Computed values

r²SCAN run on FeCo3P4 (Pm, #6) finished: average atomic basin volume of iron from Bader analysis = 9.1 Å^3, average atomic basin volume of cobalt from Bader analysis = 9.4 Å^3, average atomic basin volume of phosphorus from Bader analysis = 13.1 Å^3
r²SCAN run on LaSn2 (Cmmm, #65) finished: average atomic basin volume of lanthanum from Bader analysis = 24.1 Å^3, average atomic basin volume of tin from Bader analysis = 32.5 Å^3
r²SCAN+U+rVV10 run on Mo2OF8 (C2/m) finished: average atomic basin volume of molybdenum from Bader analysis = 9.4 Å^3, average atomic basin volume of oxygen from Bader analysis = 15.9 Å^3, average atomic basin volume of fluorine from Bader analysis = 15.2 Å^3
r²SCAN+U run on NaSrCrF6 (P21/c, #14) finished: average atomic basin volume of sodium from Bader analysis = 8.3 Å^3, average atomic basin volume of strontium from Bader analysis = 16.9 Å^3, average atomic basin volume of chromium from Bader analysis = 7.4 Å^3, average atomic basin volume of fluorine from Bader analysis = 15.1 Å^3
r²SCAN+rVV10 run on Ba(OH)Cl·2H2O (P4/nmm, #129) finished: average atomic basin volume of barium from Bader analysis = 25.0 Å^3, average atomic basin volume of oxygen from Bader analysis = 15.9 Å^3, average atomic basin volume of hydrogen from Bader analysis = 1.7 Å^3, average atomic basin volume of chlorine from Bader analysis = 32.4 Å^3
r²SCAN+rVV10 run on GeS2F12 (Pnnm, #58) finished: average atomic basin volume of germanium from Bader analysis = 5.4 Å^3, average atomic basin volume of sulfur from Bader analysis = 8.7 Å^3, average atomic basin volume of fluorine from Bader analysis = 14.4 Å^3
r²SCAN run on La6Cu6O17 (C2/m) finished: average atomic basin volume of lanthanum from Bader analysis = 18.1 Å^3, average atomic basin volume of copper from Bader analysis = 11.4 Å^3, average atomic basin volume of oxygen from Bader analysis = 13.6 Å^3
r²SCAN+rVV10 run on Ba2P2S6 (P21/c) finished: average atomic basin volume of barium from Bader analysis = 26.6 Å^3, average atomic basin volume of phosphorus from Bader analysis = 10.7 Å^3, average atomic basin volume of sulfur from Bader analysis = 30.1 Å^3